First-principles data

formula & space group & system & method & magnetic moment per atom [μB/atom] & lab value \\
\hline
LaCoO3 & Imma & -4.5% biaxial strain in the (010) plane & DFT (PBEsol) & 0.19 & LaCoO3 (phase not stated): saturation moment per atom = 0.14 μB (film, 10 K, epitaxially strained on LSAT(111)) \\
LiFeHfO4 & I-4m2 & - & DFT (r2SCAN) & 0.00 & - \\
MoVS4 & P-6m2 & +3% biaxial strain in the (0001) plane & r²SCAN+rVV10 & 0.17 & - \\
monoclinic B$_{4}$Fe$_{3}$Ni & Pm, #6 & - & optB88-vdW & 0.30 & - \\